Crystal & Symmetry & System & Functional & Remark & Result \\
\hline
Cu2O & Pn-3m & Ge on Cu's site & r2SCAN with HSE06 band edges & - & highest stable charge 1 e; lowest stable charge -1 e \\
wurtzite Ga$_{0.75}$Sc$_{0.25}$N alloyed with Al at 50% of the cation sites & - & stress-free, one quasi-random Al24Sc12Ga12N48 cell, lowest unconstrained path found for polarization reversal in 48 formula units & HSE06 on r2SCAN+rVV10 geometries & - & calculated band gap (at the transition state) 4.0 eV \\
dissociation of gas-phase MnI$_2$⁺ into MnI⁺ and I & - & - & ωB97M-V//ωB97X-D3(BJ) & not checked against measurements; includes a large, rough spin-orbit shift; spin-contaminated & dissociation energy at 0 K 1.27 eV \\
monoclinic HfO$_2$ & - & He interstitial defect (He$_{\mathrm{i}}$), in the lowest form on its migration path & r2SCAN & not checked against measurements & relaxation volume (charge 0) 2.8 Å³ \\
reaction Si2* → 2 Si* on Ru/Si-terminated CsCl-type RuSi(110) & - & - & optB88-vdW//rev-vdW-DF2 & the same calculation in rev-vdW-DF2 missed its lab check & activation barrier from the adsorbed reactant 0.74 eV \\
amorphous SiO2 with 1.4 free OH per nm² & - & one impact of a neutral 25 eV Ar atom, incident along the normal, on a line that passes 1.52 Å from O 3.6 Å below the top and 1.12 Å from O 6.3 Å below the top, slab at 0 K, at the moment of the greatest force on the projectile & PBEsol on r2SCAN geometries & not checked against measurements; one trajectory, not a mean; a learned potential made the glass & potential energy (relative to the slab at rest and the projectile far away) 14.29 eV \\
Si+Sn co-substituted HfO$_2$ with the tetragonal P42/nmc structure (cation-site fractions: 3.12% Si, 3.12% Sn) & - & stress-free, one quasi-random Hf30SiSnO64 cell & PBEsol & the same calculation in r2SCAN+rVV10 missed its lab check; the tetragonal cell is distorted, and is tetragonal only on average & mean static permittivity (at fixed strain) 30.8; lowest principal static permittivity (at fixed strain) 19.5; middle principal static permittivity (at fixed strain) 33.0; highest principal static permittivity (at fixed strain) 39.7 \\
antipolar orthorhombic (Pbca) ZrO2 with Li on 6.25% of the cation sites and compensating vacancies on 4.69% of the O sites & - & stress-free, one quasi-random Zr30Li2O61 cell & PBEsol & not checked against measurements & shortest edge of the pseudocubic cell 5.010 Å; middle edge of the pseudocubic cell 5.111 Å; longest edge of the pseudocubic cell 5.229 Å \\
a-InGaZnO (In:Ga:Zn = 2:2:1) & - & In atom (bonded to 6 O; 2.67 Å from the defect) at interstitial H (charge -1; as a hydroxyl; nearest metals Ga at 2.6 Å, In at 2.6 Å, Ga at 2.6 Å, In at 2.7 Å and Ga at 3.1 Å) & HSE06 on r2SCAN geometries & such values missed their lab check, which had only other elements; a learned potential made the glass; it may ionize in a larger cell; metals trap two of the electrons, and in HSE06 such forms are almost never as stable as charge +1 & quadrupole coupling C_Q of ¹¹⁵In -161 MHz \\
monoclinic ZrO2 & P21/c & Hf on Zr's site next to interstitial H, charge +1, C1 symmetry, local vibrational mode: the 2nd highest of 2, a bend or wag of H across its bond to O & RPBE at r2SCAN's lattice & - & harmonic wavenumber 908 cm-1 \\
non-crystalline In-Zn oxide of metal composition In:Zn = 1:1 & - & O atom (bonded to 3 In and 1 Zn; to 2 In and 1 Zn without the defect; 3.67 Å from the defect) at an O vacancy holding two H (charge +2; as one H on metal and a hydroxyl; the missing O was bonded to 4 In; nearest metals In at 2.0 Å, In at 2.1 Å, In at 2.4 Å, In at 2.6 Å and In at 3.5 Å) & r2SCAN & not checked against measurements; a learned potential made the glass; without the cell's charged background, about 0.2 eV higher per unit of positive charge; with the core hole its sign may differ & initial-state O 1s binding-energy shift (relative to its element's mean in the defect-free film) -0.14 eV; initial-state O 1s binding-energy shift (relative to the same atom without the defect) 0.34 eV \\
gaseous Se(NHMe)2 & - & name: bis(methylamido)selenium & ωB97M-V//ωB97X-D3(BJ) & - & Se 4p share of the orbital emptied by vertical ionization 74 %; N 2p share of the orbital emptied by vertical ionization 17 %; H 1s share of the orbital emptied by vertical ionization 6 %; root-mean-square radius of the orbital emptied by vertical ionization 1.7 Å \\
NbAs & I4$_1$md & freestanding 0.59 nm thick membrane with (001) surface orientation, made, 4 atomic layers, unlike faces with the top one Nb-terminated, with 8.3 N atoms/nm² adsorbed in an ordered layer on the top face & r2SCAN & - & relaxed interlayer spacing (layers 1 and 2 from the top) 1.227 Å; relaxed interlayer spacing (layers 2 and 3 from the top) 1.930 Å; relaxed interlayer spacing (layers 3 and 4 from the top) 0.984 Å \\
electrochemical reduction of [As(HPO$_4$)(OH)$_4$]⁻(aq) to [As(HPO$_4$)(OH)$_2$]⁻(aq) + 2 H$_2$O by 2 e⁻ and 2 H⁺ & - & ligand, in any protonation state: phosphate & PBE0-D3(BJ)/SMD//B3LYP-D4 with 12 explicit outer waters & the method's mean absolute error on like measurements is 0.19 V & standard reduction potential vs SHE 0.64 V \\
beta-Si3N4 & P63/m & Zr on Si's site, charge 0, atom: Si with 4 N at 1.68 to 1.74 Å, 3.2 Å from the defect & r2SCAN ΔSCF & such values missed their lab check; the frozen core may make Si's shifts 10 to 20% too large & core-level Si 2p binding-energy shift (relative to the perfect crystal) -0.24 eV; initial-state part of the Si 2p shift (relative to the perfect crystal) -0.22 eV; final-state (screening) part of the Si 2p shift (relative to the perfect crystal) -0.02 eV \\
alpha-Al$_2$O$_3$ & - & Si substituting for Al (Si$_{\mathrm{Al}}$), charge 0, spin 1/2, about C3 symmetry, nucleus: O with 1 Si at 1.73 Å and 3 Al at 1.88 to 2.10 Å, 1.73 Å from the atom with the most spin, mean of 3 alike & HSE06 & this charge is never the stable one & principal ¹⁷O hyperfine value (smallest in size) -86.2 MHz; principal ¹⁷O hyperfine value (middle in size) -86.6 MHz; principal ¹⁷O hyperfine value (largest in size) -109 MHz; core-polarization part of the isotropic ¹⁷O hyperfine coupling 4.13 MHz \\
bare Cu(111) surface & - & reaction HfCl4 → HfCl3* + Cl* at a full inhibitor layer of pyrrole (bound by pyrrole → C4H4N* + ½ H2; 4.0 per nm²), less one molecule per cell,, 1.48 nm² cell, gas at 10 Pa & transition-state theory on r2SCAN+rVV10 & not checked against measurements; an unconfirmed saddle; the inhibitors move aside, over an unknown barrier; the product can fall back, so it assumes a further step that takes 1 s; with estimated vibrations & log10 of the net rate per site in s⁻¹, ignoring competing reactions (150 °C) -3.6; log10 of the net rate per site in s⁻¹, ignoring competing reactions (250 °C) -2.8; log10 of the net rate per site in s⁻¹, ignoring competing reactions (350 °C) -2.2 \\
TiN(001)/amorphous ZrO$_2$/TiN(001) & - & N atom (bonded to 5 Ti at 2.06 to 2.14 Å; in the electrode's outer plane) in a stack & r2SCAN & one small model of the interface; the stack has a lower, rebuilt form & Bader charge of N (ground state) -1.70 e \\
gas-phase reaction CH3C(CH2)NH2 → CH3C(CH2)NH + H & - & - & r2SCAN-D4//PBE0-D3(BJ) & - & reaction enthalpy at 298 K 353.9 kJ/mol \\
gas-phase ion-pair dissociation e⁻ + VI$_3$ → VI$_2$⁺ + I⁻ + e⁻ & - & - & r2SCAN-D4//ωB97X-D3(BJ) & not checked against measurements & thermochemical threshold energy at 0 K 7.60 eV \\
aqueous conversion of [TiO(C2H4NO2)(OH)3(H2O)]²⁻ (distorted octahedral, singlet, ligand bound by 1 amine N) to [TiO(C2H4NO2)(OH)3]²⁻ (octahedral, singlet, ligand bound by 1 amine N and 1 carboxyl O) & - & balanced by liquid water; ligand, in any protonation state: glycinate & PBE0-D3(BJ)/SMD//B3LYP-D4 with no outer waters & not checked against measurements & standard Gibbs energy change at 25 °C -18.5 kJ/mol \\
a-InGaZnO (In:Ga:Zn = 4:1:1) & - & O atom (bonded to 2 In and 2 Zn; 3.63 Å from the defect) at interstitial H (charge +1; as a hydroxyl; nearest metals Zn at 2.4 Å, In at 2.5 Å, In at 2.6 Å, In at 2.7 Å and In at 2.7 Å) & HSE06 on r2SCAN geometries & such values missed their lab check; a learned potential made the glass & quadrupole coupling C_Q of ¹⁷O 2.25 MHz \\
bare W(110) surface & - & HfCl4 adsorbed on a full inhibitor layer of 2,2,6,6-tetramethyl-3,5-heptanedione (enol) (bound by Hthd → C11H19O2* + ½ H2; 1.3 per nm²), less one molecule per cell,, 1.48 nm² cell, gas at 10 Pa & transition-state theory on rev-vdW-DF2//r2SCAN+rVV10 & not checked against measurements; with estimated vibrations & log10 of the equilibrium fractional coverage by the intact molecule, ignoring reactions (250 °C) 0.0 \\
pair of neutral Kr and Os atoms in vacuum & - & lowest electronic state found, head-on collision, by centre-of-mass energy & scalar-relativistic CCSD(T) & not checked against measurements & distance of closest approach (at 300 eV) 0.939 Å; distance of closest approach (at 1000 eV) 0.692 Å; distance of closest approach (at 3000 eV) 0.510 Å \\
h-Al$_2$Ti & - & with the a axis shorter than b & PBEsol & not checked against measurements & Fermi surface area summed over both spins 16.4 Å⁻²; mean Fermi velocity 4.48 ×10⁵ m/s; density of states at the Fermi level 0.409 states/(eV atom) \\
surface reaction Al(CH$_3$)$_3$F_ads → Al(CH$_3$)$_2$F_ads + CH$_3$_ads over Mo(321) & - & - & harmonic transition-state theory on rev-vdW-DF2 & this method missed its lab check on barriers; the barrier may be far too high, as the path may not begin at the reactant's lowest pose; the path may not begin at the reactant's pose & log10 of the backward rate constant in s⁻¹ (300 °C, per site at unit coverages) -0.9 \\
amorphous-phase InGaZnO$_4$ & - & In atom (with a share of the trapped electrons; neighbours O at 2.16, 2.35, 2.35 and 2.64 Å; nearest metal Ga at 3.28 Å; 3.98 Å from the defect) at interstitial H (charge -1; as a hydroxyl; nearest metals In at 2.4 Å, Zn at 2.5 Å, Ga at 2.6 Å, Zn at 2.9 Å and In at 3.0 Å) & r2SCAN ΔSCF & not checked against measurements; a learned potential made the glass; the structure isn't a minimum in HSE06; it may ionize in a larger cell; metals trap two of the electrons, and in HSE06 such forms are almost never as stable as charge +1; without the cell's charged background, about 0.2 eV higher per unit of positive charge & core-level In 3d binding-energy shift (relative to its element's mean in the defect-free film) -0.78 eV \\
AlN(10$\bar{1}$0) with full NH$_2$ coverage of the surface Al sites and full H coverage of the surface N sites (one per site) & - & reaction N-H* + MoO2Cl2 → N-MoO2Cl* + HCl (first ligand exchange), 0.93 nm² cell & r2SCAN+rVV10 & this method missed its lab check on barriers; a lower path may exist & activation barrier (from the adsorbed state) 0.65 eV; transition-state energy (relative to the separated reactants) -0.98 eV; reverse barrier (from the adsorbed products) 0.52 eV; overall barrier (largest rise from any state to a later one, desorption included) 1.45 eV \\
reaction AlH3(N(CH3)3)* → AlH3* + N(CH3)3* on Al-terminated RuAl(100) precovered with 14.9 Al per nm² & - & 1.07 nm² cell & r2SCAN+rVV10//rev-vdW-DF2 & the same calculation in rev-vdW-DF2 missed its lab check on clean surfaces' barriers; the barrier may be far too high, as the path may not begin at the reactant's lowest pose; the layer is metastable; only an estimate, as no saddle converged & energy of the transition state relative to the gas-phase reactant -0.56 eV; energy of the transition state less that on the clean surface, both relative to the gas 0.88 eV \\
elementary step *Al(CH$_3$CH(CH$_2$)CH$_3$)2Cl → *Al(CH$_3$CH(CH$_2$)CH$_3$)Cl + *CH$_3$CH(CH$_2$)CH$_3$ over the Al–Co-terminated CoAl (110) facet & - & - & rev-vdW-DF2 & this method puts whole depositions too far uphill & reaction energy (each species adsorbed separately) -0.40 eV \\
gaseous CF⁻ & - & triplet, anion of: carbon monofluoride & PBE0-D3(BJ)//ωB97X-D3(BJ) & the singlet is spin-contaminated, so the true gap is probably about twice this & electronic energy of the singlet relative to the triplet 0.33 eV \\
gaseous Nb(NtBu)Br2⁻ & - & triplet, anion of: dibromo(tert-butylimido)niobium & ωB97X-D3(BJ) & - & zero-point energy 3.471 eV \\